Computed values

Formula	Space group	System	Functional	Result
Mg2SeTe	P3m1	-1% biaxial strain in the (0001) plane	r2SCAN	total energy per atom referenced to zero strain 1.426 meV/atom; average in-plane stress (tensile positive) -0.766 GPa
Zn2STe	P-4m2, tetragonal	under uniaxial strain of +0.8% in the [001] direction	Stillinger-Weber (force field)	total energy per atom referenced to zero strain 0.301 meV/atom; uniaxial stress (tension positive) 0.480 GPa